DFT results

At the DFT-PBEsol level, the Σ99 (771)[1-10] symmetric tilt grain boundary in rock-salt MgO (remark: from thin grains and few k-points, so it can be tenths of an eV off; a lower structure may exist; may depend on the cell's size) shows a highest occupied level relative to the bulk valence band maximum of 0.51 eV and a lowest empty level relative to the bulk conduction band minimum of -0.40 eV.